Simulation summary

Formula; Space group; Case; Theory; Remark; Result
Si vacancy with 2 N in place of 2 C beside it near the interface of nitrided SiO2 on the polar faces of 4H-SiC; -; d = 3.2 Å into 4H-SiC, interface 1, 4H-SiC (0001) (Si face)/nitrided SiO₂; r²SCAN; "one site in one model; the defect moves or rebonds away from this site; its rebonding leaves an atom further out short of a bond; not checked against measurements"; passivation reaction energy (negative if exothermic) exchanging atoms with N2 molecules and graphite (Fermi level at mid-gap of 4H-SiC) -6.00 eV
ZnO (P63mc) with Sc on 1.39% of the Zn sites (5.9×10²⁰ cm⁻³); -; periodic array of neutral dopants, at the undoped r2SCAN lattice; r²SCAN; not checked against measurements; SOC-induced change in EF − E_CBM (undoped host, rigid-band approximation, same electron concentration) 0.000 eV
Q³ α-cristobalite SiO₂(101) surface (4.9 SiOH nm⁻²); -; "band of the Hf-S stretch of SH bonded to Hf (mixed with the torsion of SH bonded to Hf; one mode per cell) at the reacting site after the step O-HfI3* + H2S → O-HfI2(SH)* + HI (earlier: HfI4 binds at O-H and loses I as HI), 1.6 nm² supercell"; GGA-PBEsol; "not checked against measurements; the product may have lower forms; less sure, as it couples to atoms that were held; rough, from few k-points"; IR intensity per cell summed over both in-plane directions 34 km/mol
amorphous oxide with a metal composition of In:Ga:Zn = 1:1:4; -; "O atom (bonded to 1 In, 1 Ga and 1 Zn; to 1 In, 2 Ga and 1 Zn without the defect; 2.76 Å from the defect) at an O vacancy (charge +2; the missing O was bonded to 1 In and 2 Zn; nearest metals Zn at 1.9 Å, Zn at 2.2 Å, Zn at 2.6 Å, In at 3.0 Å and In at 3.4 Å)"; LAK on r²SCAN geometries; "such values missed their lab check; a learned potential made the glass"; oxygen-17 quadrupolar coupling C_Q 4.49 MHz
Ge(100)-(2×1):H (one H on each dimer atom) with 1.6 H per nm² replaced by Br; -; surface unit cell of 1.28 nm²; r²SCAN+rVV10; this method missed its lab check on level shifts; "vacuum-referenced VBM of the slab's upper half -5.46 eV; lowest unoccupied eigenvalue of the upper half of the slab, aligned to the vacuum level -4.08 eV"
O vacancy in the near-interface region of amorphous Al₂O₃ on a single MoS₂ layer; -; 4.4 Å from interface 1 on the amorphous Al₂O₃ side, site bound to 3 Al, Fermi energy at the valence band edge of the MoS₂ monolayer, chemical potential from molecular O₂; HSE06+D3(BJ); "one site in one model; includes a wider rearrangement of the stack; not converged with the cell's size; a lower structure may be missing; not checked against measurements"; formation energy for a defect charge of +2 1.52 eV
non-crystalline In-Ga oxide of metal composition In:Ga = 1:2; -; "Ga atom (bonded to 5 O; to 4 O without the defect; 2.19 Å from the defect) at an O vacancy (charge +2; the missing O was bonded to 3 Ga; nearest metals Ga at 2.2 Å, Ga at 2.6 Å, Ga at 2.6 Å, Ga at 3.1 Å and Ga at 3.2 Å)"; r²SCAN; "not checked against measurements; a learned potential made the glass; includes a lasting rearrangement of the glass; without the cell's charged background, about 0.2 eV higher per unit of positive charge; with the core hole its sign may differ"; "initial-state Ga 1s core-level binding energy shift relative to the Ga average in the defect-free film 0.04 eV; defect-induced initial-state shift in the Ga 1s binding energy of the same atom -0.16 eV"
oxidative addition CoH(PF₃)₃(g) + NH₃(g) → CoH₂(NH₂)(PF₃)₃(g); -; -; PW6B95-D3(BJ)//ωB97X-D3(BJ); "the same calculation in ωB97M-V missed its lab check on transition metals' reaction enthalpies; a species has a lower, rearranged form; the path may end in a higher isomer of the product; a species is a high-lying quintet, not what would really form"; enthalpy of reaction at 298 K 277.5 kJ mol⁻¹
hydroxylated α-Al₂O₃(0001) surface with 15.3 bridging OH groups per nm²; -; "C atom (in a molecule with no bond to the surface; bonded to O and Ru; one of 3 alike) of intact adsorbed tricarbonyl(2,3-dimethylbutadiene)ruthenium, surface concentration Γ = 0.73 nm⁻²"; r²SCAN on r²SCAN+rVV10 geometries; -; "Bader charge on C in the ground state 0.98 e; Bader charge of C with the core hole (hole charge included) 0.43 e; number of electrons gained by the adsorbate on core-hole formation from Bader analysis, which overestimates the charge transfer 0.06; initial-state ΔBE(C 1s) range across like atoms (max − min) 0.06 eV"
delta-ZnCl₂ (100); -; ligand transfer Cl* + Zn(C2H5)2 → C2H5* + ZnCl(C2H5), which hands C2H5 to a top Zn atom (originally bonded to 4 Cl), surface unit cell of 1.82 nm²; r²SCAN+rVV10; -; new C–Zn bond length in the product 1.96 Å
InAlP2 (P-4m2) with Cd on 12.5% of the Al sites (1.4×10²¹ cm⁻³); -; ordered alloy, periodic array of neutral dopants, at the undoped r2SCAN lattice, no spin-orbit coupling; LAK on r²SCAN geometries; not checked against measurements; number of delocalised holes introduced per dopant 1
aluminium nitride; -; (Zn_Al–Li_Al) defect complex, charge -1, spin 1, about Cs symmetry, nucleus: Al with 4 N at 1.86 to 1.91 Å, 4.63 Å from the atom with the most spin, mean of 4 alike; DD-PBE0 on HSE06 geometries; -; "²⁷Al quadrupolar coupling constant 4.77 MHz; N↑ − N↓ in the atom's Voronoi cell -0.001 electrons"
monoclinic HfO₂(-111) hydroxylated to 2.3 bridged and 2.3 terminal OH groups/nm²; -; "Cl atom (bonded to Si, and to Hf of the surface; Cl-Si 2.30 Å, Cl-surface Hf 2.69 Å) of intact adsorbed SiMeCl3, surface concentration Γ = 0.76 nm⁻²"; r²SCAN ΔSCF on r²SCAN+rVV10 geometries; "its lab check passed, but had no case like this; at best metastable, as a reacted form is lower"; binding energy Eb of the chlorine 2p3/2 level with respect to the vacuum level of the surface without adsorbates (calibrated to one measured line) 204.03 eV
rhodium monosilicide; #62; free-standing wire, 0.94 nm across and running along [100],, 28 atoms per unit cell, composition Rh₁₄Si₁₄; RPBE on rescaled r²SCAN geometries; "this method missed its lab check on elements' work functions; partly reconstructed from the ideal cut"; workfunction ϕ 4.53 eV
BH2 adsorbed on Rh(211) precovered with 1.7 acac per nm²; -; 1.78 nm² cell, acac: acetylacetonate; optB88-vdW//rev-vdW-DF2; "the same calculation in rev-vdW-DF2 missed its lab check on clean surfaces; an adsorbed state may be short-lived; the clean surface's cell may differ in width"; shift in adsorption energy vs. the clean surface (positive if weaker) 0.05 eV
non-crystalline In-Ga oxide of metal composition In:Ga = 3:1; -; "Ga atom (with a share of the trapped electrons; neighbours O at 1.88, 1.88 and 2.00 Å; nearest metal In at 2.67 Å; 1.7 Å from the defect) at an O vacancy holding one H (charge -1; as H on metal; the missing O was bonded to 3 In and 1 Ga; nearest metals Ga at 1.7 Å, In at 1.9 Å, In at 2.4 Å, In at 2.5 Å and In at 3.6 Å)"; r²SCAN ΔSCF; "not checked against measurements; a learned potential made the glass; it may ionize in a larger cell; metals trap two of the electrons, and in HSE06 such forms are almost never as stable as charge +1; without the cell's charged background, about 0.2 eV higher per unit of positive charge"; Ga 2p BE shift vs. mean Ga BE of the defect-free film -0.36 eV